Calculated properties

[DFT (r2SCAN)] ScZrNi [Fmmm]: volume per atom = 18.4 Å3/atom
[PBEsol] BN: monolayer hexagonal BN with 3 C added and 2 N removed, structure 9f57fb: net change in energy since the start = 1.07 eV
[DFT (r2SCAN)] Gd2Cu2In [No. 127]: mass per unit volume = 8.56 g cm⁻³, energy relative to the most stable decomposition products = -23 meV atom⁻¹, cohesive energy = 4.03 eV atom⁻¹, electronic DOS g(EF) = 0.48 per eV per atom
[DFT (r2SCAN)] As impurity in strained Si(001) under Ga (ε = +4%, Δμ_Ga = −1.1 eV): surface free energy γs = 1.39 J/m^2, mean surface stress = 0.0354 N/m, distance in chemical potential to a phase boundary = 0.64 eV, ΔE (segregation) = -1.44 eV